Simulation summary

Compound, Space group, Method, G-modulus [GPa], Young's modulus [GPa]
HoTi2Ga4, #139, r2SCAN meta-GGA, 64, 158
La2Pd4GaGe3, #115, r2SCAN meta-GGA, 35, 95
SrNiRh, #74, r2SCAN meta-GGA, 42, 109
CdTi2O5, #63, r2SCAN+rVV10, 51, 140
V3Zn2N, #213, r2SCAN meta-GGA, 136, 336
NiAuBi2, P-3m1, DFT-LDA, 30, 83
GaAl2C, #194, r2SCAN meta-GGA, 57, 147
BaCaPd, #14, r2SCAN meta-GGA, 10, 26
AgCr(SO4)2, #12, r2SCAN+U, 28, 71
K2NaInSb2, #64, r2SCAN+rVV10, 13, 34
Pd14GaSn, #123, r2SCAN meta-GGA, 42, 117
eta-Fe2C, -, r2SCAN+rVV10, 109, 285
ScTe, #194, r2SCAN+rVV10, 35, 91
Zr3O, R-3c, r2SCAN meta-GGA, 65, 168
NaCl-type SnAs, -, DFT (PBEsol), 40, 101
In2Si2O7, P21/c, r2SCAN meta-GGA, 70, 182